Sc3SbTe2 in R-3m
functional: r2SCAN+rVV10
cell volume per atom: 25.3 Å^3/atom

SmCu2Si2 in I4/mmm
functional: r2SCAN with the coupling to phonons
Sommerfeld coefficient γ (r2SCAN, SOC-corrected where applicable): 3.35 mJ/(mol K²)

BaPb3Te4 in R-3m, temperature: 600, bands: hse06, carriers: holes, doping: 19
functional: derived from AMSET without the carriers' screening of phonons (r2SCAN's bands fitted to HSE06's, with spin-orbit coupling), and from the phonons' Boltzmann equation (r2SCAN+rVV10)
dimensionless figure of merit at 600 K, optimized over hole concentration, with the phonon thermal conductivity scaled from 300 K: 0.76

La4Pb2O in I4/mmm
functional: DFT (r2SCAN)
shear elastic modulus: 29 GPa
E: 75 GPa

Ti6IrAu in Pm-3, (321) surface
functional: DFT (r2SCAN)
WF: 3.66 eV

AgHg2InTe4 in I-42m
functional: Boltzmann equation in r2SCAN
relative coherence contribution to the lattice thermal conductivity at 300 K (r2SCAN): 9.14 %
mean relative phonon linewidth at 300 K (r2SCAN): 6.1 %

ordered Hg0.75Cd0.25Te in P-43m, temperature: 300
functional: Boltzmann equation in PBEsol
average phonon linewidth-to-frequency ratio at 300 K from the Boltzmann transport equation with PBEsol: 3.84 %
κC/(κP + κC) at T = 300 K (PBEsol phonon BTE): 5.77 %

Na2Sn2Se5 in Pbca
functional: hybrid DFT (HSE06)
calculated minimum direct energy gap: 1.97 eV
calculated SOC-corrected band gap: 1.92 eV

PbCu2CdTe3S in Cm, (001) surface
functional: r2SCAN+rVV10
surface energy per unit area: 0.44 J/m2

B1 MgO
functional: DFT (r2SCAN)
static dielectric constant: 9.8
measured: static permittivity 9.6 (298 K, dc)

AlSiCN in Pca21, temperature: 300
functional: Boltzmann equation in r2SCAN
directionally averaged lattice contribution to the thermal conductivity at 300 K (DFT, r2SCAN): 238.8 W/mK
κ_lat along the lowest-conductivity axis (T = 300 K, BTE, r²SCAN): 232.33 W/mK
κL anisotropy (max/min) at 300 K from the r²SCAN phonon BTE: 1.08
mean relative phonon linewidth at 300 K (BTE, r2SCAN): 0.18 %
off-diagonal share of the lattice thermal conductivity at 300 K from r2SCAN Boltzmann transport: 0.18 %

zinc blende ZnTe
functional: QSGW with the vertex
vertex-corrected QSGW band gap: 2.71 eV
minimum vertical gap Eg,dir at the vertex-corrected QSGW level: 2.71 eV
measured: band gap 2.26 eV (cubic, 300 K)

Nb2VC2 in R3m, (01-18) surface
functional: DFT (r2SCAN)
surface energy per unit area: 2.27 J/m2

ordered ScSe0.8S0.2 in I4/m
functional: DFT (r2SCAN)
shear elastic modulus: 48 GPa
E: 122 GPa

TiWNi6 in Pmm2
functional: DFT (r2SCAN)
RMS Fermi velocity vF,rms: 2.55 10⁵ m/s
plasma frequency ωp along a: 3.66 eV
plasma frequency for light polarized along b: 3.35 eV
plasma frequency ωp along c: 2.68 eV

MgAl7 in Fm-3m
functional: DFT (r2SCAN)
density: 2.67 g/cc
formation energy ΔEcp relative to the most competing phases: 20 meV per atom
energy of cohesion: 3.34 eV/atom
electronic DOS g(EF): 0.30 per eV per atom

Rb2LiScCl6 in Fm-3m
functional: G₀W₀@r2SCAN
calculated minimum direct G0W0 band gap without excitonic effects: 7.19 eV

Ba4TiO6 in R-3c
functional: DFT (r2SCAN)
density: 5.99 g/cc
formation energy ΔEcp relative to the most competing phases: 69 meV per atom
energy of cohesion: 5.75 eV/atom

Ag2HgSnTeS3 in Cm
functional: DFT (r2SCAN)
E_form: -0.26 eV/atom

ReMn3As4 in Pm
functional: r2SCAN+DMFT at 600 K with a fixed double counting
relative change in ρ at one-tenth of the assumed scattering rate: 2 %
S²σ (paramagnetic, DMFT, T = 600 K): 0.4 μW/(cm K²)
DMFT electronic thermal conductivity κe at 600 K: 6.93 W/mK

Cu2Zn3(PO4)4 in P1
functional: r2SCAN+U
density: 4.08 g/cc
formation energy ΔEcp relative to the most competing phases: 105 meV per atom

LaCuAsO in P4/nmm
functional: DFT (r2SCAN)
remark: without scattering by electrons; metallic, and in good metals electrons carry most of the heat; the lattice part leaves out scattering by electrons, so may be too high
phononic thermal conductivity κph parallel to the crystallographic a axis at 300 K from the BTE at the r2SCAN level: 5.09 W/mK
lattice thermal cond. κ_latt ∥ b (T = 300 K, r2SCAN, Boltzmann eq.): 5.09 W/mK
phonon thermal conductivity along the c axis at 300 K from r2SCAN Boltzmann transport calculations: 1.37 W/mK
isotropic average of the lattice thermal conductivity tensor at 300 K without isotopic disorder (phonon Boltzmann equation, r2SCAN meta-GGA): 3.86 W/mK
highest principal lattice thermal conductivity (LTC) at 300 K from an r2SCAN phonon BTE calculation: 5.09 W/mK

AgInSeS in I212121
functional: an optimally tuned hybrid (PBE-based)
tuned amount of Fock exchange in the short range: 30.5 %
Wannier spread Ω of the orbital used for tuning: 2.54 Å²

SrPtGe in Pnma
functional: DFT (r2SCAN)
dω/dP of the highest-frequency Γ-point mode: 4.20 cm⁻¹ per GPa
mode Grüneisen parameter of the highest-frequency zone-center phonon: 1.86
dω/dP of the highest Raman-active mode: 4.20 cm⁻¹ per GPa
min. mode Gruneisen parameter at Γ (wavenumbers over 50 cm⁻¹): 1.37
hydrostatic bulk modulus: 84 GPa
maximum phonon frequency ω_max at the Gamma point (no NAC): 190 cm^-1

Dy4MgS7 in Cm
functional: hybrid DFT (HSE06)
remark: 4f levels left out
calculated minimum direct energy gap: 2.20 eV

ScInTe3 in R3m
functional: the Wannier-Mott model (on r2SCAN's masses and permittivity)
remark: by the Wannier-Mott model
calculated binding energy of the exciton associated with the optical gap: 0.02 eV

Sc6Sn2O in P-3m1
functional: DFT (r2SCAN)
density: 4.84 g/cc
formation energy ΔEcp relative to the most competing phases: 6 meV per atom
energy of cohesion: 4.87 eV/atom
electronic DOS g(EF): 0.56 per eV per atom

Ba3Pt7B2 in R-3m
functional: DFT (r2SCAN)
shear elastic modulus: 49 GPa
E: 130 GPa

GeO2 in Fdd2
functional: hybrid DFT (HSE06)
calculated electronic band gap: 5.46 eV
measured: GeO2 (rutile, P42/mnm): band gap 4.6 eV

Ba4Ag3In in Pmm2
functional: DFT (r2SCAN)
r2SCAN electron-phonon resistivity at 300 K in the lowest-resistivity direction, including any SOC correction: 46.88 μΩ-cm

Sr6MnSc(BO3)6 in P-1
functional: r2SCAN+U
cell volume per atom: 12.0 Å^3/atom

TiMnFe4 in P3m1
functional: DFT (PBEsol)
intrinsic (phonon-limited) resistivity along the easy transport direction at 300 K: 19.50 μΩ-cm
mean spin polarization of the phonon-limited electrical conductivity: -57 %
magnitude of the mean spin polarization P of the phonon-limited conductivity: 57 %
max. current spin polarization P_max over all directions (e–ph scattering only): 58 %